First-principles data

* NH₂/H-terminated AlN(101̄0) (one NH₂ on each surface Al, one H on each surface N), band of the N-H stretch of hydrogen-bonded NH bonded to three Al (one mode per cell) at the reacting site after the step N-H* + Hf(NEtMe)4 → N-Hf(NEtMe)3* + HNEtMe, 0.9 nm² per periodic cell: r²SCAN+rVV10 (remark: noisy force constants; the product may have lower forms; rough for a hydrogen-bonded group) Morse-corrected vibrational frequency 3003 cm-1
* OH-terminated α-cristobalite SiO₂(101) with 4.9 single Si-OH groups per nm², band of the O-H stretch of hydrogen-bonded OH bonded to Si (2 modes per cell) at the reacting site before the step Hf-O-H* + HfCl4 → Hf-O-HfCl3* + HCl (earlier: HfCl4 binds at O-H and loses Cl as HCl, then H2O replaces the grafted group's Cl with OH, releasing HCl (three times)), 1.6 nm² per periodic cell: r²SCAN+rVV10 (remark: such values missed their lab check in r2SCAN+rVV10; rough for a hydrogen-bonded group) Morse-corrected vibrational frequency 3072 cm-1
* hydroxylated α-Al2O3(0001), with 15.3 bridging OH per nm², band of the O-H stretch of hydrogen-bonded OH bonded to two Al (the higher in wavenumber of 2 such; one mode per cell) at the reacting site after the step O-H* + MoCl5 → O-MoCl4* + HCl, 1.4 nm² cell: r²SCAN+rVV10 (remark: such values missed their lab check in r2SCAN+rVV10; the product may have lower forms; rough for a hydrogen-bonded group) Morse-corrected vibrational frequency 3428 cm-1
* β-Si3N4(0001) with 6.0 NH2 and 6.0 NH per nm², band of the symmetric N-H stretch of hydrogen-bonded NH2 bonded to Si (the higher in wavenumber of 2 such; 2 modes per cell) at the reacting site after the step N-MoF5* + NH3 → N-MoF4(NH2)* + HF (earlier: MoF6 binds at N-H and loses F as HF; one surface proton had also moved), 1.5 nm² cell: r²SCAN+rVV10 (remark: such values missed their lab check in r2SCAN+rVV10; the product may have lower forms; rough for a hydrogen-bonded group) Morse-corrected vibrational frequency 3366 cm-1